DFT results

Al$_{4}$O$_{7}$Sr (C2/c) was studied in Boltzmann equation in r²SCAN, where its off-diagonal share of the lattice thermal conductivity at 600 K from r2SCAN Boltzmann transport equals 19.34 %, its max/min LTC anisotropy at 600 K (DFT-r2SCAN + BTE) equals 1.55, its smallest eigenvalue of the κ$_{L}$ tensor at 600 K (r2SCAN-BTE) equals 3.83 W m-1 K-1, its average frequency-normalised phonon linewidth at 600 K (Boltzmann transport, r2SCAN) equals 2.43 % and its average κ$_{L}$ (r2SCAN, 600 K) equals 4.55 W m-1 K-1.
O$_{3}$SeZn (Pnma) (temperature: 300, mass of: Zn, mass: 24.3) was studied in Boltzmann equation in r²SCAN, with Zn's mass set to 24.3, where its orientation-averaged phonon thermal conductivity at 300 K from the Boltzmann transport equation using r²SCAN and a modified mass for one element equals 2.25 W m-1 K-1, its largest principal value of the r2SCAN BTE lattice thermal conductivity tensor at 300 K with the mass of one element artificially altered equals 2.43 W m-1 K-1, its minimum over directions of the lattice thermal conductivity κ$_{l}$ at 300 K from r2SCAN Boltzmann transport with mass substitution on one element equals 1.96 W m-1 K-1, its ratio of κ$_{ph}$ along the most conductive direction to that along the least conductive at 300 K with one element assigned a different mass (Boltzmann transport, r²SCAN meta-GGA) equals 1.24, its orientationally averaged lattice thermal conductivity κ$_{l}$ at 300 K with monoisotopic elements and mass substitution on one species (Peierls–Boltzmann equation, r2SCAN) equals 2.26 W m-1 K-1 and its mean fractional linewidth ⟨Γ/ω⟩ at T = 300 K from the phonon BTE (r2SCAN, one element assigned a different mass) equals 4.76 %.